Calculated properties

## amorphous Ga-Zn oxide (Ga:Zn = 2:1), Ga atom (neighbours O at 1.84, 1.87 and 1.87 Å; H at 1.56 Å; nearest metal Zn at 3.08 Å; 1.56 Å from the defect) at an O vacancy holding one H (charge +1; as H on metal; the missing O was bonded to 2 Ga and 1 Zn; nearest metals Ga at 1.8 Å, Zn at 2.1 Å, Ga at 2.7 Å, Ga at 3.6 Å and Ga at 3.6 Å)
LAK ΔSCF on r2SCAN geometries results
remark: not checked against measurements; a learned potential made the glass; without the cell's charged background, about 0.2 eV higher per unit of positive charge
Ga 2p core-level binding energy shift relative to the Ga average in the defect-free film: -0.17 eV

## amorphous InGaZnO4 (cooled at 3 K/ps), metal with a share of the trapped electrons at an O vacancy (charge 0)
HSE06 ΔSCF on r2SCAN geometries results
remark: not checked against measurements; a learned potential made the glass
Ga 2p BE shift vs. the defect-free film's Ga mean (average of 20 Ga sites): -0.41 eV
Ga 2p binding energy minus its mean value in the defect-free film (minimum over 20 Ga sites): -0.99 eV
Ga 2p BE shift vs. the defect-free film's Ga mean (highest of 20 sites occupied by Ga): 0.09 eV
Ga 2p XPS BE shift variability between sites where the probed atom is Ga (1 SD, n = 20): 0.29 eV